{"formula": "a free-standing (-111) film of 6 cation layers cut from monoclinic (P21/c) HfO2", "case": "bare, doped with 1 Ca for Hf and 1 O vacancy per 44 Å² cell, dopants in the second cation layer", "xc": "LDA on r²SCAN+rVV10 geometries", "remark": "not checked against measurements", "solution energy (taking up rock-salt CaO and giving off monoclinic HfO2) [eV per Ca]": 1.172, "vacuum-level step change ΔΔE_vac (doped minus undoped, dopant side minus opposite side) [eV]": -0.36}